DFT results

Within r2SCAN, an O atom (bonded to 3 In; 3.72 Å from the defect) at interstitial H (charge -1; as a hydroxyl; nearest metals Ga at 2.4 Å, Zn at 2.5 Å, In at 2.5 Å, Zn at 3.0 Å and In at 3.0 Å) in underdense amorphous InGaZnO₄ of density 4.75 g/cm³ (remark: such values missed their lab check; a learned potential made the glass; it may ionize in a larger cell; metals trap two of the electrons, and in HSE06 such forms are almost never as stable as charge +1) is found to have a ¹⁷O C_Q of 4.49 MHz and a quadrupolar asymmetry of 0.32.